crystal	system	functional	isotropic ¹³C hyperfine coupling a [MHz]	axial ¹³C hyperfine coupling b (A∥ = a + 2b) [MHz]	net spin on the atom (in its Voronoi cell) [electrons]
4H-carborundum	fluorine in an interstitial position next to substitutional magnesium on the silicon site, 4H polytype, charge +1, spin 1, on the quasi-cubic site of Si, about Cs symmetry, nucleus: C with 3 Si at 1.83 to 1.85 Å and 1 Mg at 2.03 Å, 3.59 Å from the atom with the most spin	DD-PBE0 on HSE06 geometries	9.10	11.3	0.230
cubic diamond (carbon)	substitutional selenium, charge +1, spin 1/2, about Cs symmetry, nucleus: C with 3 C at 1.49 to 1.54 Å and 1 Se at 1.80 Å, 1.8 Å from the atom with the most spin, mean of 2 alike	PBEsol on HSE06 geometries	73.1	14.5	0.124